First-principles data

Fe_Ni (next to 4 Co, 1 Ni and 6 Sn) in Co3Ni4Sn4 (P3m1, no. 156) (6.25% Fe doping) was studied in r²SCAN, where its density of states within about 0.4 eV of the Fermi level equals 0.634 states/eV per atom, its spin polarisation near the Fermi level equals -37.99 %, its net spin moment of the cell equals 18.83 μB and its largest spin moment on one atom equals 2.999 μB.
Sn_i^{0} in CoSn2 (I4/mcm, no. 140) (calculated in a cell of 24 atoms) was studied in GGA-PBE, where its density of states within about 0.4 eV of the Fermi level equals 0.510 states/eV per atom, its spin polarisation near the Fermi level equals -5.88 %, its net spin moment of the cell equals 2.244 μB and its largest spin moment on one atom equals 0.981 μB.
Ge_Si^{0} (next to 2 Ge, 2 Si and 8 Ti) in Ti4Si3Ge (P2/m, no. 10) (calculated in a cell of 32 atoms) was studied in GGA-PBE, where its density of states within about 0.4 eV of the Fermi level equals 0.645 states/eV per atom.
Within GGA-PBEsol, Hf4Ni7Ge6 (Im-3m, no. 229) is found to have a density of states within about 0.4 eV of the Fermi level of 0.737 states/eV per atom.
Within GGA-PBEsol, Zr_Ti in NaTiO2 (R3m, no. 160) (1-in-7 replacement) is found to have a density of states within about 0.4 eV of the Fermi level of 0.407 states/eV per atom.
Within AM05, Al_Ni^{0} in NiCuAl2 (P4/mmm, no. 123) (calculated in a cell of 32 atoms) is found to have a density of states within about 0.4 eV of the Fermi level of 0.233 states/eV per atom.
Sb_Si in GeSi2C2Sn (Cm, no. 8) (1-in-10 replacement) was studied in GGA-PBEsol, where its density of states within about 0.4 eV of the Fermi level equals 0.254 states/eV per atom.
TaNb14C6N9 (Cm) was studied in r²SCAN, where its density of states within about 0.4 eV of the Fermi level equals 0.430 states/eV per atom.
Vac_Te^{0} (next to 3 Ta) in TaMoTe4 (P-6m2, no. 187) (calculated in a cell of 24 atoms) was studied in rev-vdW-DF2 (remark: doubtful), where its density of states within about 0.4 eV of the Fermi level equals 0.381 states/eV per atom.
Within vdW-DF, TaWS4 (P-6m2, no. 187) (remark: doubtful) is found to have a density of states within about 0.4 eV of the Fermi level of 0.336 states/eV per atom.
Ta3Nb4VN8 (Cm, no. 8) was studied in GGA-PBE, where its density of states within about 0.4 eV of the Fermi level equals 0.121 states/eV per atom.
Within DFT-LDA, Vac_Ge^{0} (site 2 of 6) in Si7CGe6 (P1, no. 1) (calculated in a cell of 28 atoms) is found to have a density of states within about 0.4 eV of the Fermi level of 0.201 states/eV per atom.
Within GGA-PBEsol, Hf substituting for Ta (site 3 of 3) in Ta6NbC7 (Immm) (8.33% Hf) is found to have a density of states within about 0.4 eV of the Fermi level of 0.312 states/eV per atom.
A neutral Ru vacancy in MoRuN2 (P63/mmc) (32-atom cell) was studied in rSCAN, where its density of states within about 0.4 eV of the Fermi level equals 0.624 states/eV per atom.
Ga3NPAs (P3m1, no. 156) was studied in GGA-PBEsol, where its density of states within about 0.4 eV of the Fermi level equals 0.084 states/eV per atom.
Sb_Si (site 1 of 5) in SnSi5Ge5C (Pm, no. 6) (1-in-10 replacement) was studied in GFN1-xTB (tight binding), where its density of states within about 0.4 eV of the Fermi level equals 0.198 states/eV per atom.
Ba substituting for Th in ThNi2P2 (P4/nmm) (12.5% Ba) was studied in r²SCAN, where its density of states within about 0.4 eV of the Fermi level equals 0.393 states/eV per atom.
S_B (site 1 of 2) in YSc3B8 (P6/mmm, no. 191) (1-in-16 replacement) was studied in r²SCAN, where its density of states within about 0.4 eV of the Fermi level equals 0.261 states/eV per atom.
Within r2SCAN+rVV10, Zr2CSn MAX phase (P63/mmc, no. 194) is found to have a density of states within about 0.4 eV of the Fermi level of 0.371 states/eV per atom.
Sn substituting for Si in fluorite-type CoSi2 (Fm-3m) (1 in 16) was studied in r²SCAN, where its density of states within about 0.4 eV of the Fermi level equals 0.336 states/eV per atom.
Pb_Ga in Sr2GaAl2Ge (Pmm2, no. 25) (1-in-4 replacement) was studied in RPBE, where its density of states within about 0.4 eV of the Fermi level equals 0.370 states/eV per atom.
SrMn2P2 (P-3m1, no. 164) was studied in DFT-LDA, where its density of states within about 0.4 eV of the Fermi level equals 0.864 states/eV per atom, its spin polarisation near the Fermi level equals -9.69 % and its largest spin moment on one atom equals 1.541 μB.
Within rSCAN, SnSi3C2Ge2 (R3m, no. 160) is found to have a density of states within about 0.4 eV of the Fermi level of 0.112 states/eV per atom.
Zn3Pb (Pm-3m, no. 221) was studied in GGA-PBE, where its density of states within about 0.4 eV of the Fermi level equals 0.409 states/eV per atom, its shear modulus (Hill average) equals 5.76 GPa, its Young's modulus (Hill average) equals 16.59 GPa, its Poisson's ratio (Hill average) equals 0.439, its longitudinal speed of sound in a polycrystal equals 2.550 km/s and its transverse speed of sound in a polycrystal equals 0.840 km/s.
Nb_Ta (11-fold site) in Ti2TaCo3 (Cm, no. 8) (25% Nb doping) was studied in GGA-PBEsol, where its density of states within about 0.4 eV of the Fermi level equals 1.009 states/eV per atom.
Within GGA-PBEsol, a neutral O interstitial in Nb2WCN2 (P3m1) (24-atom cell) is found to have a density of states within about 0.4 eV of the Fermi level of 0.193 states/eV per atom.
Within AM05, Co3NiFe8 (Pm-3m) is found to have a density of states within about 0.4 eV of the Fermi level of 0.916 states/eV per atom, a spin polarisation near the Fermi level of -54.59 % and a largest spin moment on one atom of 2.674 μB.
Within GGA-PBEsol, Vac_Cd^{0} in SnCdTe2 (R-3m, no. 166) (calculated in a cell of 28 atoms) (remark: doubtful) is found to have a density of states within about 0.4 eV of the Fermi level of 0.312 states/eV per atom.
Within DFT-LDA, KWO3 (Pm-3m, no. 221) is found to have a density of states within about 0.4 eV of the Fermi level of 0.193 states/eV per atom.
When CoPd (phase not stated) is measured, the ordered moment is 1.97 μB (for Co, neutron diffraction). CoPd (R-3m, no. 166) was studied in WC, where its density of states within about 0.4 eV of the Fermi level equals 1.149 states/eV per atom, its spin polarisation near the Fermi level equals -72.25 % and its largest spin moment on one atom equals 1.869 μB.
Vac_Ga^{0} in Mn2GaAlSn2 (P4mm, no. 99) (calculated in a cell of 24 atoms) was studied in r²SCAN, where its density of states within about 0.4 eV of the Fermi level equals 0.467 states/eV per atom, its spin polarisation near the Fermi level equals -32.29 %, its net spin moment of the cell equals 26.97 μB and its largest spin moment on one atom equals 3.565 μB.
La2CuO4 (Fmmm, no. 69) was studied in WC, where its density of states within about 0.4 eV of the Fermi level equals 0.180 states/eV per atom.